Computed values

With DFT-r2SCAN, we obtain for Sr₃Mg₂Cu₂As₄ (P-3m1) (temp. 600 K) a κL,a of 2.2 W m-1 K-1, a lattice thermal conductivity along the b axis of 2.2 W m-1 K-1 and a lattice thermal conductivity along [001] of 1.6 W m-1 K-1.
With r2SCAN+U, we obtain for TiV₃O₈ (P1) (temp. 600 K) a κL,a of 4.7 W m-1 K-1, a lattice thermal conductivity along the b axis of 3.7 W m-1 K-1 and a lattice thermal conductivity along [001] of 3.9 W m-1 K-1.